Computed values

| compound | symmetry | system | method | result |
|---|---|---|---|---|
| ordered Mg₀.₅Zn₀.₅Se | P3m1, No. 156 | [0001] axis strained uniaxially by +0.75% | GGA-PBEsol | total (electronic + ionic) dielectric constant 8.8 |
| CdHgZnS3 | P3m1 | +2% biaxial strain in the (0001) plane, other dimensions held | PBE0@PBE | calculated band-gap energy 2.01 eV |